{"compound": "ordered W0.5Mo0.5Te2", "space_group": "Amm2", "method": "BEEF-vdW", "average volume per atom [Å^3/atom]": 27.8}